Simulation summary

An N atom (in C4H10N; bonded to 2 C, and to Si of the surface) of reacted Ta(NtBu)(NEt2)3 (split into C12H29N3Ta (on Si) and C4H10N (on Si)) on clean Si(100)-p(2×2) surface with asymmetric dimers (coverage 0.42 per nm²) was studied in PBEsol ΔSCF on r²SCAN+rVV10 geometries (remark: not checked against measurements; other products may be lower), where its ΔBE(N 1s) relative to N coordinated to 2 C and one Ta in gaseous Ta(NtBu)(NEt2)3 equals -0.16 eV.
Within r²SCAN+rVV10//rev-vdW-DF2, CH3CH2OH* → CH3CH2O* + H* on Ru(0001) precovered with 5.9 CH3/nm² (1.02 nm² cell) (remark: the same calculation in rev-vdW-DF2 missed its lab check on clean surfaces' barriers; it binds differently on the clean surface) is found to have a transition-state destabilization relative to the clean surface, both energies referenced to the gas (positive = less stable) of 0.43 eV.
a single O vacancy near where HfO2 meets the In-terminated (001) face of InP (0.3 Å into the amorphous HfO2 from interface 1, the upper cation-terminated (001) face of InP against HfO2, at a site bonded to 1 Hf + 2 In) was studied in HISS (remark: one site in one model; a metastable level in HSE06; includes a wider rearrangement of the stack; the same calculation in HSE06 missed its lab check), where its thermodynamic charge transition level ε(+1/0) referenced to the InP valence band maximum equals 0.94 eV.
Within PBEsol on HSE06 geometries, a pair made of carbon replacing oxygen and hafnium replacing zirconium in monoclinic zirconium oxide (charge +1, spin 1/2, on the O site with 3 Zr at a mean 2.09 Å, about C1 symmetry, nucleus: Hf with 6 O at 2.08 to 2.27 Å and 1 C at 2.22 Å, part of the defect, 2.22 Å from the atom with the most spin) (remark: the isotropic part lacks core polarization) is found to have a Hf-177 isotropic HFCC of -10.8 MHz and a ¹⁷⁷Hf anisotropic hyperfine parameter b (A∥ = a + 2b) of 1.55 MHz.